Compound & Symmetry & Case & Functional & Remark & Result \\
\hline
GaB5P6 & P3m1 & +3% biaxial strain in the (10-10) plane & SevenNet-l3i5 (machine-learned potential) & - & strain energy E$_s$ 13.99 meV per atom; mean in-plane stress σ$_∥$ (positive = tensile) 5.888 GPa \\
Pd$_5$YSe & P4/mmm & uniaxial strain ε = +1.5% along [001] & PET-OMAD-S (machine-learned potential) & - & strain energy E$_s$ 1.518 meV per atom; uniaxial tensile stress (negative in compression) 1.950 GPa \\
La7YO12 & Pm & +0.8% biaxial strain in the (001) plane & PET-OMat-S (machine-learned potential) & - & strain energy E$_s$ 1.105 meV per atom; mean in-plane stress σ$_∥$ (positive = tensile) 1.390 GPa \\
Ni$_4$CoSi$_{10}$ & C2/m & uniaxial strain ε = -3% along [001] & PET-OMat-S (machine-learned potential) & - & strain energy E$_s$ 6.119 meV per atom; uniaxial tensile stress (negative in compression) -5.116 GPa \\
Mg6Si2NF & Fm-3m & +0.8% biaxial strain in the (111) plane & LDA & - & strain energy E$_s$ 0.873 meV per atom; mean in-plane stress σ$_∥$ (positive = tensile) 1.251 GPa \\
AuPd$_2$Pt & P4/mmm & (001)-plane biaxial strain: +2% & r2SCAN & doubtful & strain energy E$_s$ 4.357 meV per atom \\
Ga$_3$In$_3$P$_2$As$_4$ & P3m1 & (11-20)-plane biaxial strain: +1.6% & PET-OMAD-S (machine-learned potential) & - & strain energy E$_s$ 4.738 meV per atom; mean in-plane stress σ$_∥$ (positive = tensile) 1.906 GPa \\
Ba$_2$SeH$_2$ & I4/mmm & uniaxial strain ε = +1.6% along [100] & r2SCAN & - & strain energy E$_s$ 1.268 meV per atom; uniaxial tensile stress (negative in compression) 1.158 GPa \\
Ga$_6$InP$_4$Sb$_3$ & Cm & uniaxial strain ε = +1.5% along [010] & WC & - & strain energy E$_s$ 1.482 meV per atom; uniaxial tensile stress (negative in compression) 1.386 GPa \\
4H hexagonal Ag & - & [1-100]–[11-20] shear strain: +3% & GFN1-xTB (tight binding) & - & strain energy E$_s$ 1.722 meV per atom; shear stress component 0.884 GPa \\
ordered GaAs$_{0.4}$Sb$_{0.6}$ & R3m & (0001)-plane biaxial strain: +1.5% & CHGNet 0.3.0 (machine-learned potential) & - & strain energy E$_s$ 1.699 meV per atom; mean in-plane stress σ$_∥$ (positive = tensile) 0.655 GPa \\
wurtzite CdS & P63mc & +3% shear strain between [0001] and [11-20] & SevenNet-0 (machine-learned potential) & - & strain energy E$_s$ 0.865 meV per atom; shear stress component 0.363 GPa \\
Ir8Ni & I4/mmm & -0.75% uniaxial strain along [100] & PET-OMat-S (machine-learned potential) & - & strain energy E$_s$ 1.200 meV per atom; uniaxial tensile stress (negative in compression) -3.685 GPa \\
IrO3 & R-3c & +2% biaxial strain in the (11-20) plane, other dimensions held & MACE-MPA-0 (machine-learned potential) & - & strain energy E$_s$ 6.885 meV per atom; mean in-plane stress σ$_∥$ (positive = tensile) 4.594 GPa \\
CoGe2 & Cmce & +1% uniaxial strain along [100] & CHGNet 0.3.0 (machine-learned potential) & - & strain energy E$_s$ 0.343 meV per atom; uniaxial tensile stress (negative in compression) 0.558 GPa \\
beta-CdUO$_4$ & - & uniaxial strain ε = +2.4% along [001] & PET-MAD-S 1.6 (machine-learned potential) & - & strain energy E$_s$ 6.217 meV per atom; uniaxial tensile stress (negative in compression) 5.758 GPa \\
Zn$_4$Hg$_3$Te$_7$ & R3m & (0001)-plane biaxial strain: -4.5% & Stillinger-Weber (force field) & - & strain energy E$_s$ 29.93 meV per atom; mean in-plane stress σ$_∥$ (positive = tensile) -3.417 GPa \\
YScCu2O4 & P-3m1 & -1.2% biaxial strain in the (0001) plane & r2SCAN & - & strain energy E$_s$ 2.998 meV per atom; mean in-plane stress σ$_∥$ (positive = tensile) -2.592 GPa \\
Rh$_8$MoTa & Cmmm & +2% equibiaxial strain in (001), other strain components zero & PET-OMat-S (machine-learned potential) & - & strain energy E$_s$ 18.89 meV per atom; mean in-plane stress σ$_∥$ (positive = tensile) 9.767 GPa \\
SiO$_2$ & I4$_1$/amd & uniaxial strain ε = -0.5% along [100] & MACE-MPA-0 (machine-learned potential) & - & strain energy E$_s$ 0.181 meV per atom; uniaxial tensile stress (negative in compression) -0.566 GPa \\
Zn$_2$SiO$_4$-V & Imma & -3.6% equibiaxial strain in (100), other strain components zero & rigid-ion Morse (force field) & - & strain energy E$_s$ 36.57 meV per atom; mean in-plane stress σ$_∥$ (positive = tensile) -18.78 GPa \\
CaH$_2$ & Fm-3m & (001)-plane biaxial strain: +1% & PET-MAD-S 1.6 (machine-learned potential) & - & strain energy E$_s$ 0.711 meV per atom; mean in-plane stress σ$_∥$ (positive = tensile) 0.899 GPa \\
Th3P4-type Hf$_3$N$_4$ & - & (110)-plane biaxial strain: -1.5% & PBEsol & - & strain energy E$_s$ 7.746 meV per atom; mean in-plane stress σ$_∥$ (positive = tensile) -8.113 GPa \\
Ni$_3$Si & Pm-3m & [110]–[001] shear strain: +3.6% & GFN1-xTB (tight binding) & - & strain energy E$_s$ 1.030 meV per atom; shear stress component 0.664 GPa \\